According to RPBE on rescaled r2SCAN geometries, the Ru_Cu–S_Cu defect pair in Cu in Fm-3m (3.80 Å pair in a 108-site cell, parent sites 3.57 Å apart, 4 host atoms common to both first shells) (remark: the same calculation in r2SCAN missed its lab check on indium's pairs in Cu and Ag) has an E$_b$ (positive if bound) of -0.055 eV.
According to RPBE on r2SCAN+rVV10 geometries, lone tantalum atom on a free-standing one-layer 1T-SnS$_2$ membrane with two S vacancies, one in each face and as near each other as possible (remark: the same calculation in r2SCAN+rVV10 missed its lab check; a lower state that displaces an atom of the sheet isn't counted) has a binding energy at the most stable site, relative to the free atom (positive = bound) of 6.85 eV and an energy of the lowest-energy site referenced to the adatom on the pristine sheet of -0.27 eV.
According to r2SCAN+rVV10, one Co atom on free-standing monolayer h-BN with a four-atom hole (one B and its three neighbours) (remark: this method missed its lab check) has a binding energy at the most stable site, relative to the free atom (positive = bound) of 3.07 eV, a lowest-energy-site energy with respect to bulk cobalt of 1.83 eV and an energy of the lowest-energy site referenced to the adatom on the pristine sheet of -2.31 eV.
According to RPBE-D3(0) on r2SCAN+rVV10 geometries, an isolated Se atom on suspended pristine monolayer h-BN (remark: barely checked against measurements) has a binding energy at the most stable site (relative to the free atom, positive if bound) of 0.41 eV.
At the RPBE on rescaled r2SCAN geometries level, the Cu-H pair (Cu on Al's site and interstitial H) in Al in Fm-3m (108-site supercell, 1.80 Å apart, sharing no host neighbours, H beside 3 Al) (remark: not checked against measurements; takes r2SCAN's k-mesh correction, which is too large for this functional) shows an E$_b$ (positive if bound) of 0.039 eV.
At the HSE06+rVV10 on r2SCAN+rVV10 geometries level, single Mo adatom on a defect-free, free-standing h-BN monolayer (remark: the same calculation in r2SCAN+rVV10 missed its lab check) shows a binding energy at the most stable site, relative to the free atom (positive = bound) of 0.23 eV and a saddle-point energy for passing through, measured from the free-atom limit of 5.88 eV.
At the rev-vdW-DF2 on r2SCAN+rVV10 geometries level, one Ga atom on free-standing monolayer 1T-PtS2 with two S vacancies, one in each face and as close as they can be (remark: the same calculation in r2SCAN+rVV10 missed its lab check; the empty opening is metastable) shows a binding energy at the most stable site, relative to the free atom (positive = bound) of 3.07 eV, a saddle-point energy for passing through, measured from the free-atom limit of -1.82 eV, an energy of the lowest-energy site referenced to the adatom on the pristine sheet of -1.29 eV and an energy change from an adatom on the pristine sheet to the transition state for crossing the sheet of -0.04 eV.
At the HSE06+rVV10 on r2SCAN+rVV10 geometries level, single Ir atom on suspended 1H-MoS$_2$ monolayer with a nearest opposite-face pair of S vacancies at 4% biaxial tension (remark: the same calculation in r2SCAN+rVV10 missed its lab check) shows a binding energy at the most stable site, relative to the free atom (positive = bound) of 7.25 eV, a saddle-point energy for passing through, measured from the free-atom limit of -6.70 eV, an energy of the lowest-energy site referenced to the adatom on the pristine sheet of -3.98 eV and an energy change from an adatom on the pristine sheet to the transition state for crossing the sheet of -3.43 eV.
According to r2SCAN+rVV10, one Cu atom on free-standing pristine monolayer GaS (remark: this method missed its lab check) has a binding energy at the most stable site, relative to the free atom (positive = bound) of 1.57 eV and a lowest-energy-site energy with respect to bulk copper of 2.57 eV.